r²SCAN+rVV10 gives Li2TeCl6 in P-31m an elastic stiffness constant C11 of 47.2 GPa, an elastic stiffness constant C12 of 12.2 GPa, an elastic stiffness constant C13 of 5.9 GPa, an elastic stiffness constant C33 of 22.6 GPa, an elastic stiffness constant C44 of 5.1 GPa and an elastic stiffness constant C15 of 1.2 GPa. r²SCAN gives PrTa₃O₉ in P2₁/m an elastic stiffness constant C46 of -2.4 GPa.